Simulation summary

* In-Ga-Zn oxide (amorphous, 1:2:1 metal atomic ratio), Ga atom (neighbours O at 1.87, 1.88 and 1.89 Å; H at 1.55 Å; nearest metal Zn at 2.80 Å; 1.55 Å from the defect) at an O vacancy holding one H (charge +1; as H on metal; the missing O was bonded to 1 In and 2 Ga; nearest metals Ga at 1.6 Å, Ga at 2.8 Å, In at 2.8 Å, In at 2.9 Å and Zn at 3.2 Å): r2SCAN ΔSCF (remark: not checked against measurements; a learned potential made the glass; without the cell's charged background, about 0.2 eV higher per unit of positive charge) Ga 2p core-level binding energy shift relative to the Ga average in the defect-free film -0.06 eV
* bare Ta(110), C atom (bonded to 3 H and Si, and to Ta of the surface) of intact adsorbed SiMe3(NHSiMe3), coverage 0.81 per nm²: r2SCAN ΔSCF on r2SCAN+rVV10 geometries (remark: its lab check passed, but had no case like this) C 1s binding energy (referenced to the Fermi level, calibrated to one measured line) 284.03 eV
* a-In-Ga-O (cation ratio In:Ga = 1:5), O atom (bonded to 1 In and 2 Ga at 1.81 to 2.22 Å), melt-quench model no. 3, without defects: HSE06 on r2SCAN geometries (remark: such values missed their lab check; a learned potential made the glass) C_Q(¹⁷O) -1.63 MHz
* the reaction MoOI* → MoI* + O* on Mo/Si-terminated tetragonal MoSi2(110): r2SCAN+rVV10//rev-vdW-DF2 (remark: the same calculation in rev-vdW-DF2 missed its lab check; the saddle has no imaginary mode on a rigid slab) forward activation barrier from the adsorbed reactant 1.25 eV